First-principles data

DFT-LDA gives Mn5Si (space group No. 65) a density of states within about 0.2 eV of the Fermi level of 1.273 states/eV per atom, a spin polarisation near the Fermi level of 43.48 % and a largest spin moment on one atom of 2.123 μB.
r2SCAN meta-GGA gives Hf3TaO (space group No. 221) (+4.5% [110] uniaxial strain) a density of states within about 0.2 eV of the Fermi level of 0.479 states/eV per atom, an energy relative to the unstrained cell of 22.86 meV/atom and a uniaxial stress, positive in tension of 9.214 GPa.
BLYP predicts that IrPdO4 (space group No. 65) has a density of states within about 0.2 eV of the Fermi level of 0.797 states/eV per atom, a spin polarisation near the Fermi level of 2.06 % and a largest spin moment on one atom of 0.095 μB.
HISS predicts that TiAu2 (space group No. 139) has a density of states within about 0.2 eV of the Fermi level of 0.237 states/eV per atom, a spin polarisation near the Fermi level of 1.27 % and a largest spin moment on one atom of 0.956 μB.
r2SCAN+SOC gives BaAu2PbTe4 (space group I222) (on the lattice of BaAu2GeTe4) a density of states within about 0.2 eV of the Fermi level of 0.131 states/eV per atom.
HSE06 hybrid DFT gives Pt3Ag2Cu (space group P-3m1) (-2% uniaxial strain along [11-20]) a density of states within about 0.2 eV of the Fermi level of 0.309 states/eV per atom, an energy relative to the unstrained cell of 5.086 meV/atom and a uniaxial stress, positive in tension of -5.580 GPa.
BEEF-vdW predicts that Y2TiNbGe2 (space group P-4m2) has a density of states within about 0.2 eV of the Fermi level of 0.985 states/eV per atom and a largest spin moment on one atom of 0.000 μB.
MN12-L gives CrB-type VB (under uniaxial strain of -2.4% in the [010] direction, other dimensions fixed) a density of states within about 0.2 eV of the Fermi level of 0.265 states/eV per atom and a mean Fermi velocity of 4.073 10⁵ m/s.
HSE06 hybrid DFT predicts that Ta2MoN3 (space group No. 155) (under uniaxial strain of +2% in the [0001] direction, other dimensions fixed) has a density of states within about 0.2 eV of the Fermi level of 0.337 states/eV per atom, an energy relative to the unstrained cell of 10.53 meV/atom and a uniaxial stress, positive in tension of 15.69 GPa.
revTPSS predicts that Ti2PdTe3Se3 (space group R3) (on the lattice of PdPt2Te3Se3) has a density of states within about 0.2 eV of the Fermi level of 0.611 states/eV per atom.
r2SCAN meta-GGA gives AlZr3 (space group P63/mmc) a density of states within about 0.2 eV of the Fermi level of 0.810 states/eV per atom.
r2SCAN meta-GGA predicts that Ru4CuAl5 (space group No. 187) has a density of states within about 0.2 eV of the Fermi level of 0.427 states/eV per atom.
DFT-LDA predicts that Hf2V3Mn (space group No. 166) has a density of states within about 0.2 eV of the Fermi level of 1.160 states/eV per atom.
HSE06 hybrid DFT predicts that NiAu4In (space group No. 123) (remark: doubtful) has a density of states within about 0.2 eV of the Fermi level of 0.317 states/eV per atom.
HSE06 hybrid DFT gives Hf2V3Cu (space group No. 166) a density of states within about 0.2 eV of the Fermi level of 0.817 states/eV per atom.
HISS predicts that Pd4InGaAl4 (space group No. 12) (6 GPa) has a density of states within about 0.2 eV of the Fermi level of 0.198 states/eV per atom.
BEEF-vdW predicts that InAg2Bi (space group Pmmn) (remark: doubtful: it relaxed to a cell whose proportions differ from the given one's by over 8%) has a density of states within about 0.2 eV of the Fermi level of 0.399 states/eV per atom.
LDA+SOC gives InZrPd2 (space group No. 123) a density of states within about 0.2 eV of the Fermi level of 0.620 states/eV per atom and a mean Fermi velocity of 3.692 10⁵ m/s.
TM predicts that BePb2SSe2 (space group No. 164) has a density of states within about 0.2 eV of the Fermi level of 0.085 states/eV per atom.
r2SCAN+rVV10 gives D019 WCo3 a density of states within about 0.2 eV of the Fermi level of 0.587 states/eV per atom, a spin polarisation near the Fermi level of 18.80 % and a largest spin moment on one atom of 0.738 μB.
WC gives hcp Ag (-1% isotropic strain within the (11-20) plane) a density of states within about 0.2 eV of the Fermi level of 0.281 states/eV per atom and a mean Fermi velocity of 13.45 10⁵ m/s.
r2SCAN+D3(BJ)-ATM+SOC gives Ti4ZnInO2 (space group No. 187) ((10-10) plane strained biaxially by +2.4%, remaining dimensions unchanged) a density of states within about 0.2 eV of the Fermi level of 0.696 states/eV per atom, an energy relative to the unstrained cell of 16.66 meV/atom and a mean in-plane stress, positive in tension of 7.807 GPa.
r2SCAN meta-GGA predicts that ZnCuP (space group No. 189) has a density of states within about 0.2 eV of the Fermi level of 0.270 states/eV per atom.
r2SCAN meta-GGA predicts that Zr3Ga (space group No. 223) (with the lattice vectors of Ti3Ga) has a density of states within about 0.2 eV of the Fermi level of 0.934 states/eV per atom.
WC predicts that Mg2Pt (space group No. 15) has a density of states within about 0.2 eV of the Fermi level of 0.287 states/eV per atom.
SCAN+rVV10 gives Hf2VIn (space group No. 123) a density of states within about 0.2 eV of the Fermi level of 0.961 states/eV per atom and a mean Fermi velocity of 3.058 10⁵ m/s.
r2SCAN meta-GGA gives Ba2SrSc (space group No. 47) a density of states within about 0.2 eV of the Fermi level of 1.418 states/eV per atom, a mean Fermi velocity of 2.209 10⁵ m/s, a Drude plasma energy (mean over directions) of 2.429 eV and a resistivity times mean free path, ρλ (mean over directions) of 27.25 10⁻¹⁶ Ω m².
GGA-PBEsol predicts that C15 NbCr2 (under uniaxial strain of +1.6% in the [001] direction, other dimensions fixed) has a density of states within about 0.2 eV of the Fermi level of 1.169 states/eV per atom, an energy relative to the unstrained cell of 3.458 meV/atom and a uniaxial stress, positive in tension of 5.085 GPa.
GGA-PBEsol gives Ti6PdCd (space group Pm-3) a density of states within about 0.2 eV of the Fermi level of 1.284 states/eV per atom, a shear modulus (Hill average) of 51.47 GPa, a Young's modulus (Hill average) of 136.8 GPa, an elastic constant C11 of 227.2 GPa, an elastic constant C12 of 86.22 GPa and an elastic constant C44 of 41.62 GPa.
TM predicts that Pd2In3 (space group No. 164) (-0.8% isotropic strain within the (0001) plane) has a density of states within about 0.2 eV of the Fermi level of 0.285 states/eV per atom.
HSE03 predicts that SrAuIn2Ge (space group No. 107) (+0.5% [110] uniaxial strain) has a density of states within about 0.2 eV of the Fermi level of 0.233 states/eV per atom, an energy relative to the unstrained cell of 0.135 meV/atom and a uniaxial stress, positive in tension of 0.364 GPa.
DFT-LDA gives NbTaS3Te (space group No. 156) a density of states within about 0.2 eV of the Fermi level of 0.917 states/eV per atom.